ordered Hg0.8Zn0.2Se0.2Te0.8 in I-4, tetragonal
functional: SCAN
remark: doubtful: it includes the strain energy of another functional's geometry
formation energy: -0.23 eV/atom

half-Heusler MnPtSn
functional: DFT (PBEsol)
magnetic moment: 1.24 μB/atom
observed: saturation moment per atom = 1.14 μB (C1b)

O9Te2V2 in Fdd2, orthorhombic, (001) biaxial strain, ε = +1.5%
functional: DFT (PBEsol)
energy relative to the unstrained cell: 0.811 meV/atom
mean in-plane stress, positive in tension: 0.993 GPa

AlGa2N2Sb in P3m1, trigonal
functional: MS2
density of states within about 0.2 eV of the Fermi level: 0.180 states/eV per atom